DFT results

r2SCAN+rVV10 run on substrate-free Hf0.5Zr0.5O2 film with a thickness of 16 cation layers, cut parallel to the (101) plane of the polar Pca21 crystal, polar axis c, Hf and Zr in alternate planes, bare (remark: not checked against measurements; it may have no barrier to the lower form; only metastable) finished: vacuum level offset ΔE_vac (positive polar face minus negative polar face) = -4.01 eV